{"formula": "an isolated pair of neutral Mg and Ti atoms", "case": "lowest electronic state found, relative to the separate atoms", "xc": "scalar-relativistic ωB97M-V", "remark": "not checked against measurements", "interaction energy (0.45 Å apart) [eV]": 816.1, "interaction energy (0.5 Å apart) [eV]": 596.9, "interaction energy (0.6 Å apart) [eV]": 344.1, "interaction energy (0.7 Å apart) [eV]": 217.5, "interaction energy (0.8 Å apart) [eV]": 147.4, "interaction energy (0.9 Å apart) [eV]": 102.3}